Simulation summary

crystal	symmetry	case	method	surface energy [J/m2]
Sc3VRu4	P4/mmm	(110) surface, 10.9 Å film	DFT-r2SCAN	2.13